Calculated properties

At the PBEsol ΔSCF on HSE06 geometries level, a Ga atom (bonded to 4 As at 2.46 Å; 7.8 Å into the GaAs from the interface) in a stack of pseudomorphic AlAs on GaAs(001) (remark: atoms' shifts narrowly missed their lab check; one small model of the interface) shows a Ga 2p CLS vs. mean BE inside GaAs of 0.00 eV, an initial-state ΔBE(Ga 2p) vs. mean line in the GaAs interior of 0.00 eV and a final-state screening component of the Ga 2p XPS shift from the mean line in the bulk-like region of the GaAs of 0.00 eV.